First-principles data

WC gives monoclinic LiCu8 (space group C2/m) a N(E) within ~0.4 eV of EF of 0.286 states/eV per atom.

r²SCAN gives the (11-20) surface of rhombohedral LaYPS (space group R3m) (6.1 Å thick layer) an E_surf of 1.3 J/m^2.

r²SCAN gives Au substituting for Pt (next to 6 Mg and 3 Sc) in MgScPt (space group P31m) (1 in 18) a unit-cell edge length a of 7.085 Å, a cell parameter along the c axis of 3.921 Å, an avg. dopant–NN distance (9 neighbors) of 2.775 Å and a change in cell volume per atom of 0.330 %.

LDA predicts that the (010) surface of monoclinic Ni3Si4 (space group C2/m) (5.4 Å thick layer) has a work function Φ of 5.1 eV.

r²SCAN gives the (10-10) surface of Sc2Zn2O5 (space group P-3m1) (5.5 Å film) an E_surf of 0.9 J/m^2.

LDA gives Pb substituting for Ge in Na2Ga2GeS6 (space group Fdd2) (1 in 4) (remark: doubtful: it includes the strain energy of another functional's geometry) a ΔE_sub of 1.3 eV.

GGA-PBEsol predicts that the (010) surface of orthorhombic BaMg5Pt2 (space group Immm) (8.2 Å thick layer) has a theoretical band gap Eg of 0.0 eV.

HSE06 gives rhombohedral Nb3CN2 (space group R32) a N(E) within ~0.4 eV of EF of 0.289 states/eV per atom.

HSE06 gives the (010) surface of orthorhombic Au4InSn2 (space group Pbam) (15.6 Å thick layer) a N(E) within ~0.2 eV of EF of 0.281 states/eV per atom.

PET-OMat-S (machine-learned potential) predicts that the (10-10) surface of trigonal Ni2H (space group P-3m1) (10.9 Å thick layer) has an E_surf of 2.1 J/m^2.

HSE06 gives the (110) surface of tetragonal Ca5Pd4Ag (space group P4/mmm) (9.9 Å thick layer) a N(E) within ~0.2 eV of EF of 0.310 states/eV per atom.

HSE06 gives a (0001) film of TiGe2 (about 11 Å thick, with V for the outermost Ti) a N(E) within ~0.2 eV of EF of 0.412 states/eV per atom, a spin polarization near the Fermi level of 0.07 % and a largest on-site spin moment of 2.251 μ_B.

LAK predicts that a neutral Ba-on-Li antisite in NaLiBa2H6 (space group P4/mmm) (40-atom cell, from the pure elements) (remark: doubtful: it includes the strain energy of another functional's geometry) has an E_f of 3.9 eV.

r²SCAN gives the (001) surface of monoclinic Pd3AuZn (space group C2/c) (4.5 Å thick layer) an E_surf of 1.3 J/m^2.

r²SCAN predicts that Bi substituting for Si in FeAl3Si2 (space group Pbcn) (1 in 8) has a unit-cell edge length a of 6.110 Å, a lattice constant b of 6.106 Å, a cell parameter along the c axis of 9.592 Å, an avg. dopant–NN distance (9 neighbors) of 2.826 Å and a change in cell volume per atom of 4.860 %.

TPSS predicts that Cs2Sr2PAs (space group P4mm) (remark: doubtful: it includes the strain energy of another functional's geometry) has a formation energy of -0.8 eV atom⁻¹.

GGA-PBEsol gives the (010) surface of Sr2PtZn (space group Amm2) (4.4 Å film) a work function Φ of 2.5 eV.

HSE12 gives W_Mo in cubic V3Mo (space group Fm-3m) (sublattice concentration 1/8) a N(E) within ~0.4 eV of EF of 1.008 states/eV per atom.

AM05 gives rhombohedral Sr3In3SnGe2H3 (space group R3) an atomic volume of 22 A^3/atom.

HSE06 predicts that the (100) surface of orthorhombic LuAlSi (space group Cmcm) (7.9 Å thick layer) (remark: doubtful: it includes the strain energy of another functional's geometry) has an E_surf of 1.4 J/m^2.

r²SCAN predicts that monoclinic ordered Pb3SnTe1.5S2.5 (space group Cm) has a crystallographic density Dx of 6.949 g/cm³, a mean nearest-neighbor separation of 2.827 Å, a unit-cell edge length a of 26.99 Å, a lattice constant b of 4.352 Å, a cell parameter along the c axis of 8.285 Å and a β (conventional cell) of 96.26 degrees.

MS0 predicts that the (10-11) surface of SrSn2Ge2 (space group P-3m1) (10.6 Å film) (remark: doubtful: it includes the strain energy of another functional's geometry) has an E_surf of 0.5 J/m^2.

r²SCAN predicts that a neutral N vacancy (site 1 of 3) in In4N3As (space group P3m1) (32-atom cell, from the pure elements) has an E_f of 1.5 eV.

mBEEF gives the (111) surface of NbRh3 (space group Pm-3m) (6.7 Å film) (remark: doubtful: it includes the strain energy of another functional's geometry) an E_surf of 2.4 J/m^2.